Computed values

We ran DD-PBE0 on HSE06 geometries on Si on C's site next to vanadium (V, which isn't a vacancy) on Si's site in 4H-SiC in P63mc (4H polytype, charge -1, spin 1, on the quasi-cubic site of C and the quasi-cubic site of Si, about C3v symmetry, nucleus: V with 4 C at 2.00 to 2.42 Å and 4 Si at 2.28 to 2.65 Å, part of the defect and with the most spin) (remark: transition-metal guests' couplings missed their lab check; the orbital term is left out, and may be large) and found that its Fermi contact contribution to the ⁵¹V hyperfine coupling is -53.8 MHz and its vanadium-51 axial hyperfine parameter b (with A∥ = a + 2b) is 36.8 MHz.